Simulation summary

MACE-MPA-0 (machine-learned potential) run on PbCaTiZrO6 (F-43m, no. 216) finished: formation energy = -2.86 eV per atom
GGA-PBE run on LaMnCu (Imma) (remark: not the ground state) finished: formation energy = 0.11 eV per atom
AM05 run on La2ScAlO6 (P-6m2, no. 187) (remark: doubtful: it includes the strain energy of another functional's geometry) finished: formation energy = -3.38 eV per atom
r2SCAN+rVV10 run on PbSnF4 (C2221), started as C2221 (form 1) finished: formation energy = -2.50 eV per atom
GGA-PBEsol run on Hf3Au4 (R-3, no. 148) finished: formation energy = -0.49 eV per atom
GGA-PBEsol run on Li4Ti2SnSiO10 (P-4m2) finished: formation energy = -2.53 eV per atom
r²SCAN run on RuCoSi4 (R-3m, no. 166) (remark: doubtful: it includes the strain energy of another functional's geometry) finished: formation energy = -0.33 eV per atom
r²SCAN run on nickel gallium oxide (NiGa2O4) (I4/mmm, no. 139) finished: formation energy = -1.03 eV per atom